Calculated properties

crystal  symmetry  system  theory  remark  result
AgInSe2  R-3m  Sn substituting for In, 1 in 7  AM05  -  near-Fermi-level density of states (DOS, window half-width ≈ 0.4 eV) 0.304 states/eV per atom
Hf2Rh  No. 227  niobium-on-hafnium substitution (6-fold site), 1 in every 16 substituted  PBEsol  -  substitution energy 0.7 eV
Fe2Co2PtNi(10-10) surface  No. 164  film 7.0 angstroms in thickness  PBEsol  doubtful: the cells may differ in a second way, such as a distortion that only some of them made, so their differences needn't come from the stated change  work function 4.8 eV
PtInF6  No. 2  -  r2SCAN  -  cell parameter a 5.053 Å; cell parameter along the b axis 5.128 Å; lattice parameter c 5.616 Å